Formula	Space group	Theory	Shear modulus G [GPa]	Modulus of elasticity in tension [GPa]
tetragonal Zr₃Cu₂Ce₁₆O₄₀	I4/m	r²SCAN	77	203
tetragonal BiPbLa₂	I4₁/amd	r²SCAN+rVV10	26	67
monoclinic Sn₂Pb₃Nb₃Ti₆K	C2/m	r²SCAN+rVV10	20	53
tetragonal ZnNa₂SiSe₄	P4/nbm	r²SCAN+rVV10	16	41
tetragonal Cu₂SrSiS₄	I-42m	r²SCAN+rVV10	25	66
monoclinic MnSe₂O₇	C2/c	r²SCAN+U+rVV10	16	40
Na6Ba2SrTe6	R-3	GGA-PBEsol	14	35
monoclinic Pd₆B	C2/c	r²SCAN+rVV10	44	122
monoclinic Al₅SbSi₂Te₄	C2/m	r²SCAN+D4	18	45
orthorhombic WCo₃N₄	Pmn2₁	r²SCAN	46	125
triclinic CuGdGe₂₄Si₃₂BP₅	P1	r²SCAN	57	140
HfPt5Sn	P4/mmm	LDA	88	233